Computed values

## Ga2AlPAs2 (No. 119)
GFN1-xTB (tight binding) results
mean atomic volume: 23 A^3/atom

## Mn3Co3Ni2N2 (No. 115)
optB88-vdW results
density of states within about 0.2 eV of the Fermi energy: 0.978 states/eV per atom
spin polarisation in the vicinity of the Fermi level: -4.67 %
largest single-site spin moment (m_max): 2.496 μ_B

## ordered Ba0.25Sr0.25Ca0.5TiO3 (No. 139), +3% biaxial strain in the (001) plane, other dimensions held
PBE results
remark: doubtful
hole effective mass (harmonic mean over directions): 1.268 m0
total energy per atom referenced to zero strain: 25.38 meV atom⁻¹

## AgLi2CuS2 (No. 187), at 4 GPa
HSEsol results
calculated smallest valence-to-conduction band gap at the same k-point: 1.303 eV

## IrS2 (No. 58)
revPBE results
density of states within about 0.2 eV of the Fermi energy: 0.866 states/eV per atom

## Mn2Fe2PdNi3 (Pmmm), +0.75% uniaxial strain along [010]
AM05 results
density of states within about 0.2 eV of the Fermi energy: 1.086 states/eV per atom
spin polarisation in the vicinity of the Fermi level: -48.71 %
largest single-site spin moment (m_max): 3.240 μ_B

## CdPbO2 (No. 11)
SevenNet-l3i5 (machine-learned potential) results
remark: doubtful: it includes the strain energy of another functional's geometry
formation enthalpy: -0.9 eV/atom

## Mn3RhN (No. 221)
PBEsol results
density of states within about 0.2 eV of the Fermi energy: 1.224 states/eV per atom